Simulation summary

compound	system	functional	shortest bond from adsorbate C to surface Ru [Å]	shortest bond from adsorbate O to surface Ru [Å]	C-H bond length within the adsorbate [Å]	C-O bond length within the adsorbate [Å]	O-H bond length within the adsorbate [Å]
CHOH/Ru(0001) with 2.5 acac nm⁻² preadsorbed	1.59 nm² cell, acac: acetylacetonate	rev-vdW-DF2	2.07	2.25	1.11	1.48	1.00